Computed values

crystal  symmetry  case  method  remark  work function [eV]
Mg4In3Ga2  C2/m  (110) surface, 8.0 Å film  r²SCAN  doubtful: the cells may differ in a second way, such as a distortion that only some of them made, so their differences needn't come from the stated change  4.05
AlYC(110) slab  Cmcm  film thickness 13.0 Å  rMS-RPBEl  -  2.98